DFT results

## SiO<sub>2</sub>/Si(001) (model 2), Si atom (bonded to 1 O at 1.64 Å and 3 Si at 2.36 to 2.40 Å; 2.3 Å into the Si from the interface) in a stack
HSE06 results
remark: one small model of the interface
IAO partial charge on Si in the ground state: 0.53 e